First-principles data

adsorbed Au4 cluster on the basal plane of monolayer 1T-SnS2, lowest total energy among the structures sampled, no cluster-surface reaction
functional: DFT (PBEsol)
remark: the same calculation in r2SCAN+rVV10 missed its lab check
formation energy per metal atom (reference: bulk metal): 1.30 eV
cluster binding energy per atom with respect to atoms in vacuum (> 0 if bound): 2.43 eV
binding energy relative to separate adsorbed clusters of 2 and 2 atoms (positive if bound): 1.20 eV